First-principles data

- shorted MIM capacitor with a wurtzite ZnO(0001) dielectric and W(110) electrodes, 8 cation planes thick, bcc W strained to fit the film, single domain: r2SCAN+rVV10 (remark: this method missed its lab check; an interface reacted; sensitive to the k-mesh; a band edge is near the Fermi level in r2SCAN+rVV10, so carriers may spill into the film; includes any change in the interface's bonding) change in the electron barrier on polarization switching (pointing away from the electrode minus toward it) -0.18 eV, effective screening length -0.009 Å
- gas-phase dissociative electron attachment e⁻ + LaH(iPr)2 → LaH(iPr) + iPr⁻: r2SCAN-D4//ωB97X-D3(BJ) (remark: not checked against measurements) thermochemical threshold energy at 0 K 2.72 eV
- adsorbed H2O on a ruthenium (10-15) surface already covered with 1.8 ethylbenzene molecules per square nanometer, 1.69 nm² cell, PhEt: ethylbenzene: optB88-vdW//rev-vdW-DF2 (remark: the same calculation in rev-vdW-DF2 missed its lab check on clean surfaces) adsorption energy (negative if bound) -0.62 eV
- C-type O3Y2, Cl-on-O substitution, net spin 1 μB at charge 0 and 2 μB at charge -1: HISS (remark: the host also self-traps holes; such values missed their lab check) vertical emission energy if radiative (hole capture at charge -1) 4.45 eV
- initially clean TiN(100) surface with Cl added to a coverage of 1.4 × 10¹⁴ cm⁻², recoil ejection of TiCl from the surface, kick along the outward normal to the group TiCl as a whole, which has 5 Ti-N bonds to the surface and whose Ti lies 2.35 Å below the highest atom, 0.71 nm² cell at 0 K, one trajectory after a recoil of 8.739 eV: r2SCAN molecular dynamics rise of the TiCl (at 13.2 fs) 0.580 Å, rise of the TiCl (at 24.17 fs) 1.02 Å, rise of the TiCl (at 38.94 fs) 1.53 Å, rise of the TiCl (at 58.43 fs) 2.05 Å, rise of the TiCl (at 80.88 fs) 2.51 Å, rise of the TiCl (at 111.76 fs) 3.00 Å
- ZnO(0001) (wurtzite, hydroxylated, 5.6 bridging OH/nm²), surface O atom (bonded to 2 Zn, and to Zn of the adsorbate; 0.3 Å above the adsorbate-free surface's top heavy atom) beside the adsorbed product of the step O-ZnEt* + OH → O-Zn(OH)* + Et (earlier: ZnEt2 binds at O-H and loses Et as C2H6), coverage 0.92 per nm²: r2SCAN on r2SCAN+rVV10 geometries (remark: the slab has an unscreened polarization field; the product may have lower forms) Bader charge of O (ground state) -1.22 e, Bader charge of O (with the core hole, counting its charge) -0.77 e
- elementary step CH2CCH(CH2)O* + O* → CH2CH(O)CCH* + OH* on Ir(100): optB88-vdW//rev-vdW-DF2 (remark: the same calculation in rev-vdW-DF2 missed its lab check) activation barrier from the separately adsorbed reactants 0.87 eV
- c-Si, Au–Li defect pair (Au_Si–Li_i), charge -1, spin 1/2, about C1 symmetry, nucleus: Au with 4 Si at 2.35 to 2.44 Å and 1 Li at 2.44 Å, part of the defect, 2.44 Å from the atom with the most spin: PBEsol on HSE06 geometries (remark: transition-metal guests' couplings missed their lab check; the orbital term is left out, and may be large) isotropic ¹⁹⁷Au hyperfine coupling a -3.95 MHz, axial ¹⁹⁷Au hyperfine coupling b (A∥ = a + 2b) 14.3 MHz
- amorphous oxide of In and Ga in the atomic ratio 1:2, Ga atom (bonded to 4 O at 1.85 to 1.88 Å), defect-free, quenched sample 8: DFT-r2SCAN (remark: such values missed their lab check; a learned potential made the glass) quadrupole coupling C_Q of ⁷¹Ga 12.3 MHz, field-gradient asymmetry η 0.09
- C (Fd-3m), C vacancy, charge +2: HSE06 (partly with r2SCAN force constants) + T-matrix (remark: not checked against measurements; from a small supercell, whose images affect the defect strongly; a lower structure may have been missed; this charge state may not be the stable one) lowest resonant phonon-scattering frequency (sharp or broad, from the scattering phase shifts) 15 THz
- reaction Ni(iPr-dad)2(g) + Al(CH3CH(CH2)CH3)3(g) → NiAl(s) + 2 iPr-dad(g) + 3 CH3C(CH2)CH3(g) + 3/2 H2(g), iPr-dad: 1,4-diisopropyl-1,4-diazabutadiene: optB88-vdW//rev-vdW-DF2 (remark: this method missed its lab check, putting depositions too far uphill) electronic reaction energy 1.87 eV, reaction free energy with each gas at 1 bar (200 °C) -2.15 eV, reaction free energy with each gas at 1 bar (300 °C) -2.88 eV, reaction free energy with each gas at 1 bar (400 °C) -3.61 eV
- CH3CH(CH3)OH(ads) → CH3CH(CH3)O(ads) + H(ads) on acetylacetonate-covered Mo(110) (2.3 ligands/nm²), 1.75 nm² cell, acac: acetylacetonate: rev-vdW-DF2 (remark: the layer has a lower arrangement that the search missed) O-H distance in the transition state (breaking bond) 1.21 Å, magnitude of the transition state's imaginary frequency (rigid slab) 1228 cm-1, net Bader charge on the adsorbate in the transition state -0.33 e, zero-point correction to the forward barrier -0.19 eV
- monoclinic ZrO2 (P21/c), F on O's site next to Ga on Zr's site, charge -1, spin 1/2, on the O site with 3 Zr at a mean 2.09 Å, about C1 symmetry, nucleus: O with 1 Ga at 2.04 Å and 3 Zr at 2.13 to 2.25 Å, 2.04 Å from the atom with the most spin: r2SCAN on HSE06 geometries (remark: this charge is never the stable one; in a test radical the isotropic part was over 25% off the all-electron value) isotropic ¹⁷O hyperfine coupling a -47.2 MHz, axial ¹⁷O hyperfine coupling b (A∥ = a + 2b) -3.62 MHz
- amorphous multicomponent oxide with In, Ga and Zn cations in a mole ratio of 10:1:1, In atom (bonded to 6 O; 3.26 Å from the defect) at interstitial H (charge +1; as a hydroxyl; nearest metals In at 2.6 Å, In at 2.6 Å, Zn at 2.7 Å, In at 2.8 Å and In at 3.3 Å): HSE06 on r2SCAN geometries (remark: such values missed their lab check, which had only other elements; a learned potential made the glass) quadrupole coupling C_Q of ¹¹⁵In -227 MHz
- HfO4Si (I4_1/amd), Mn interstitial: r2SCAN with HSE06 band edges (remark: a lower state may be missing) highest stable charge 4 e, lowest stable charge -3 e
- GaN(10-10), with one F on each top Ga and one H on each top N, surface Ga atom (bonded to 3 N, and to Cl of the adsorbate; 1.6 Å below the adsorbate-free surface's top heavy atom) beside reacted SiMe3Cl (split into C3H9FSi (with F from the slab, with no bond to the surface) and Cl (on Ga)), coverage 1.01 per nm²: PBEsol ΔSCF on r2SCAN+rVV10 geometries (remark: its lab check passed, but had no case like this; other products may be lower) core-level Ga 2p3/2 binding-energy shift (relative to the substrate's own line) 0.33 eV
- Zn at the Σ3 (111)[1-10] symmetric tilt grain boundary in fcc Rh, one solute atom per 0.75 nm²: RPBE (remark: only its sign in r2SCAN was checked against measurements) Rice-Wang change in the work of separation per solute atom (negative if embrittling) (solute at its most stable site on either fracture surface) -0.43 eV
- [CuBr2(H2O)3] in aqueous solution, square pyramidal, doublet: ωB97M-V/SMD//B3LYP-D4 with 12 explicit outer waters total intrinsic atomic orbital charge on the outer waters 0.25 e
- Mo-substituted cubic SrTiO3 (Pm-3m) ([Mo] = 2.1×10²¹ cm⁻³, 12.5% of Ti sites), periodic array of neutral dopants, at the undoped r2SCAN lattice, no spin-orbit coupling: HSE06 on r2SCAN geometries (remark: not checked against measurements; its carriers are neither clearly free nor bound; the conduction band edge is ill-defined) shift on doping of the lowest level into which the conduction band edge splits (majority spin) -1.524 eV, spectral weight of the lowest level into which the conduction band edge splits (majority spin) 14 %, shift on doping of the second-lowest level into which the conduction band edge splits (majority spin) -1.266 eV, spectral weight of the second-lowest level into which the conduction band edge splits (majority spin) 15 %, shift on doping of the third-lowest level into which the conduction band edge splits (majority spin) -0.788 eV, spectral weight of the third-lowest level into which the conduction band edge splits (majority spin) 18 %
- rutile O2Sn (P4_2/mnm), Ag-on-Sn substitution, net spin 2 μB at charge -1 and 1 μB at charge -2: HSE06 + one-dimensional multiphonon theory (remark: depends on where the coupling is taken; such values missed their lab check badly, and real capture can be far faster) direct multiphonon capture cross-section at 300 K (electron capture at charge -1) 2e-20 cm², direct multiphonon capture cross-section at 150 K (electron capture at charge -1) 7.7e-22 cm², direct multiphonon capture cross-section at 450 K (electron capture at charge -1) 1.2e-19 cm², direct multiphonon capture coefficient at 300 K (electron capture at charge -1) 5e-13 cm³/s, activation energy of the capture cross-section near 300 K (electron capture at charge -1) 0.13 eV
- two MoSSe layers sliding from AbA BcB to AbA CaC stacking, the top one S-Mo-Se and the bottom one Se-Mo-S from below, under a vertical pressure of 2 GPa, sites lettered from the bottom, anions in capitals: HSE06-D3(BJ) on r2SCAN+rVV10 geometries (remark: not checked against measurements) change in the electrostatic potential step (vacuum above minus below) 181.1 mV, switchable 2D polarization (half the magnitude of the change in the vertical dipole per area) 0.802 pC/m
- (101) surface of α-cristobalite SiO2 with a single-silanol density of 4.9 nm⁻², C atom (in a molecule with no bond to the surface; bonded to 3 H and C; one of 2 alike) of intact adsorbed acetylacetone (enol), coverage 0.61 per nm²: r2SCAN ΔSCF on r2SCAN+rVV10 geometries (remark: not checked against measurements) core-level C 1s binding-energy shift (relative to C bonded to 3 H and C in gaseous Hacac, a mean over 2 such atoms) -0.18 eV, initial-state part of the C 1s shift (relative to C bonded to 3 H and C in gaseous Hacac, a mean over 2 such atoms) 0.57 eV, final-state (screening) part of the C 1s shift (relative to C bonded to 3 H and C in gaseous Hacac, a mean over 2 such atoms) -0.75 eV
- amorphous multicomponent oxide with In, Ga and Zn cations in a mole ratio of 3:1:1, O atom (neighbours Ga at 1.88 Å (which has 4 O), Ga at 2.09 Å (5 O), In at 2.15 Å (5 O)), defect-free, quenched sample 6, 1 eV broadening, energy scale calibrated to ZnO's measured peak: LAK with a full core hole on r2SCAN geometries (remark: such values missed their lab check; a learned potential made the glass) onset of the O K-edge absorption (where the cross-section reaches 0.25 Mb) 531.53 eV, centroid of the O K-edge absorption (over 528 to 548 eV) 538.36 eV, peak energy of the O K-edge absorption (1st of 3 peaks) 533.8 eV, peak energy of the O K-edge absorption (2nd of 3 peaks) 538.4 eV, peak energy of the O K-edge absorption (3rd of 3 peaks) 546.4 eV
- reaction Co(iPr-amd)2* → Co(CH3CH(CH3)NC(CH2)NCH(CH3)CH3)(iPr-amd)* + H* on Si-terminated CoSi2(111) precovered with 16.1 Si per nm², 1.49 nm² cell, iPr-amd: N,N'-diisopropylacetamidinate: harmonic transition-state theory on RPBE//rev-vdW-DF2 (remark: may be too fast, as any rise to the separated fragments isn't counted; may be bound too weakly, as this method favours another spin) log10 of the reaction probability per collision from the gas (300 °C) -22.1
- product complex of the gas-phase ligand exchange Ru(C2H5)Cp(CO)2 + TiCl4 → RuCpCl(CO)2 + Ti(C2H5)Cl3, singlet: PW6B95-D3(BJ)//ωB97X-D3(BJ) (remark: not checked against measurements) enthalpy at 298 K relative to the separated reactants 7.2 kJ/mol
- amorphous multicomponent oxide with In, Ga and Zn cations in a mole ratio of 5:1:6, O atom (bonded to 3 In and 1 Zn; 2.91 Å from the defect) at an O vacancy holding two H (charge 0; as two H on metals; the missing O was bonded to 1 In and 2 Zn; nearest metals Zn at 1.9 Å, In at 2.1 Å, Zn at 2.1 Å, Zn at 2.8 Å and Zn at 3.0 Å): HSE06 on r2SCAN geometries (remark: such values missed their lab check; a learned potential made the glass; includes a lasting rearrangement of the glass) quadrupole coupling C_Q of ¹⁷O 1.44 MHz
- bilayer of a-HfO2 on top of a-Al2O3, O atom (bonded to 3 Al at 1.76 to 1.83 Å; 2.5 Å from the defect's centre; 3.8 Å into the amorphous Al2O3 from the other interface) at an O vacancy (charge +2; 5.1 Å into the amorphous Al2O3 from the interface) in a stack: r2SCAN ΔSCF on HSE06 geometries (remark: atoms' shifts narrowly missed their lab check; one small model of the interface; includes a wider rearrangement of the stack) core-level O 1s binding-energy shift (relative to the mean line inside the amorphous Al2O3 without the defect) 0.46 eV
- clean Ni(111) surface, Zn atom (in C2H5Zn; bonded to C, and to 3 Ni of the surface) of the adsorbed product of the step ZnEt2 → ZnEt* + Et*, coverage 1.20 per nm²: r2SCAN+rVV10 (remark: the product may have lower forms) bond length Zn-C 1.96 Å, shortest bond length Zn-Ni (to the surface) 2.44 Å, longest bond length Zn-Ni (to the surface) 2.45 Å, height above the adsorbate-free surface's top heavy atom 2.0 Å
- (0001) surface of β-Si3N4 covered with NH2 (6.0 nm⁻²) and NH (6.0 nm⁻²), reaction N-SiH2(NEt2)* + NH3 + NH3 → N-SiH2(NH2)* + HNEt2 + NH3 (co-reactant's ligand exchange; following N-H* + SiH2(NEt2)2 → N-SiH2(NEt2)* + HNEt2; the grafted Si is bonded to one NH of the surface), 1.50 nm² cell: HSE06-D3(BJ)//r2SCAN+rVV10 (remark: not checked against measurements) co-adsorption energy of both molecules before reaction (negative if bound) -0.70 eV, reaction energy (from the separated reactants to the separated products) 0.15 eV, reaction energy (from the separated reactants to the adsorbed products, before desorption) -0.63 eV, desorption energy of both gaseous products 0.77 eV
- bare Cu(111) surface, ordered monolayer of the carboxylic acid C8H8O2 (R-COOH → RCOO* + ½ H2, R = benzyl): optB88-vdW on rev-vdW-DF2 geometries (remark: not checked against measurements; a small difference, which magnifies errors) reaction energy per added molecule (on going from 3.64 to 4.55 per nm², negative if favourable) -1.6 eV, reaction energy per added molecule (on going from 4.55 to 5.21 per nm², negative if favourable) 1.6 eV
- amorphous oxide of In and Zn in the atomic ratio 2:1, In atom (bonded to 6 O; 3.66 Å from the defect) at an O vacancy (charge +2; the missing O was bonded to 2 In and 2 Zn; nearest metals Zn at 2.1 Å, In at 2.4 Å, Zn at 2.5 Å, In at 2.7 Å and In at 3.2 Å): LAK on r2SCAN geometries (remark: such values missed their lab check, which had only other elements; a learned potential made the glass) quadrupole coupling C_Q of ¹¹⁵In -154 MHz
- In2O3 in the amorphous state, O atom (bonded to 4 In at 2.07 to 2.30 Å) (the lower in coupling of 2 such), defect-free, quenched sample 5: HSE06 on r2SCAN geometries (remark: such values missed their lab check; a learned potential made the glass) quadrupole coupling C_Q of ¹⁷O -3.24 MHz